{"formula": "In₂CuSb₂", "sg": "P2₁/c", "xc": "HSE", "D(E) averaged from about 0.2 eV below to about 0.2 eV above E_F [states/eV per atom]": 0.307}
{"formula": "Rh₈Ti", "sg": "I4/mmm", "xc": "r2SCAN+SOC", "D(E) averaged from about 0.2 eV below to about 0.2 eV above E_F [states/eV per atom]": 1.170}
{"formula": "CuAu₃Mg₂", "sg": "Cmmm", "case": "(010) face, 20.2 Å film", "xc": "r²SCAN", "D(E) averaged from about 0.2 eV below to about 0.2 eV above E_F [states/eV per atom]": 0.267}
{"formula": "K2NbCl2Br4", "sg": "C2/m", "xc": "SCAN+rVV10", "D(E) averaged from about 0.2 eV below to about 0.2 eV above E_F [states/eV per atom]": 1.030}
{"formula": "Al₃CuIr₂Ru₂", "sg": "R3̄m", "case": "(101̄0) face, 6.1 Å film", "xc": "GGA-PBEsol", "D(E) averaged from about 0.2 eV below to about 0.2 eV above E_F [states/eV per atom]": 1.006}
{"formula": "CuIrBa", "sg": "C2/m", "case": "(100) face, 5.3 Å film", "xc": "r²SCAN", "D(E) averaged from about 0.2 eV below to about 0.2 eV above E_F [states/eV per atom]": 0.404}
{"formula": "LiTl2TiCl6", "sg": "R-3", "case": "(10-10) surface, 6.0 Å film", "xc": "GGA-PBEsol", "D(E) averaged from about 0.2 eV below to about 0.2 eV above E_F [states/eV per atom]": 0.524, "spin polarization around the Fermi energy [%]": 100, "largest on-site spin moment [μB]": 0.896}
{"formula": "Cr₃W", "sg": "Fm3̄m", "case": "(110) face, 8.2 Å film", "xc": "HSE", "D(E) averaged from about 0.2 eV below to about 0.2 eV above E_F [states/eV per atom]": 0.644}